Calculated properties

eta-Cu2In [P63/mmc] by GGA-PBEsol -> a-axis lattice constant 4.393 Å, cell parameter along the c axis 5.270 Å, crystallographic density D_x 9.122 g/cm³, mean nearest-neighbor separation 2.569 Å; vs measured: a = 4.27, c = 5.24 Å (NiAs type)
PtCuAl [I4mm], at 9 GPa by GGA-PBEsol -> dilatation ΔV/V -4.567 %
orthorhombic Fe5 Ni3 [Cmmm], +2.4% biaxial strain in (100), no Poisson relaxation by LDA (remark: doubtful) -> mean nearest-neighbor separation 2.394 Å, shortest Fe–neighbor distance in the first coordination shell 2.382 Å, longest center-to-vertex distance in the Fe coordination polyhedron 2.495 Å
Bi2 Mn1 Te4, nanosheet, isotropic in-plane strain of +1.5% by GGA-PBEsol -> magnetic moment 0.7 μB/atom
zinc-blende GeC [F-43m], +3.6% uniaxial strain along [111] by PBE+D3(BJ) -> lowest zone-center optical phonon frequency (negative if imaginary) 609.6 1/cm, direction-averaged optical dielectric constant 8.187, long-wavelength index of refraction (isotropic average) 2.861, extraordinary minus ordinary refractive index 0.123
monoclinic Cd2 O7 P2 [C2/m], at a pressure of 3 GPa by r²SCAN -> reciprocal of the direction-averaged inverse hole effective mass 1.406 mₑ
MnFeNi6 [P4/mmm] by GGA-PBE -> a-axis lattice constant 5.030 Å, cell parameter along the c axis 3.564 Å, crystallographic density D_x 8.525 g/cm³, mean nearest-neighbor separation 2.502 Å
tetragonal Ba1 O6 Sr1 Ti2 [P4/mmm] by GGA-PBE -> effective mass of electrons 0.60 mₑ